1. isolated slab with 8 metal-atom layers built from bulk P42/nmc Hf0.5Zr0.5O2 in the (001) orientation, indexed on a 3.6 × 3.6 × 5.2 Å cell, Hf and Zr in alternate planes, with 2 H2O taken up on each face per 26 Å² cell: one-shot HSE06 on r2SCAN+rVV10 orbitals and geometries (remark: not checked against measurements; it may have no barrier to the lower form; sensitive to the arrangement of H; only metastable; the k-mesh can miss a band edge) EA (bulk band edge, higher-vacuum-level surface) 0.91 eV, electron affinity from the bulk CBM at the surface with the lower vacuum level 0.08 eV
2. wet-etch step in which H3PO4 in water breaks the Si-O bond of the SiO2 cluster model Si(OSiH3)(OH)F-OSiH3, 3 further explicit waters, etchant at 1 mol/L, associative path: ωB97M-V/SMD//B3LYP-D4 (remark: this method missed its lab check; a structure keeps a stray imaginary mode) electronic energy of the first intermediate (adduct) relative to the separated reactants -41.1 kJ mol⁻¹